Simulation summary

Q: What does PET-OMat-S (machine-learned potential) give for La2Y4Li5Ag (I4/mmm)?
A: The ΔE$_{f}$ is 0.05 eV atom⁻¹.

Task: estimate the rVV10 result for Ga substituting for Mn in Ag2MnI4 (P-42m) (1 in 4).
Answer: net magnetic moment of the simulation cell (spin only) 14 Bohr magnetons and maximum atom-resolved spin moment 4.335 Bohr magnetons

Task: estimate the Stillinger-Weber (force field) result for CdHgSSe (P3m1, No. 156).
Answer: wavenumber of the lowest-lying optical phonon at the Brillouin zone centre (negative if imaginary) 67.85 cm⁻¹

Q: What does LDA give for Ag9Zn2Al (P4/mmm)?
A: The D(E) averaged from about 0.4 eV below to about 0.4 eV above E$_{F}$ is 0.288 states/eV per atom.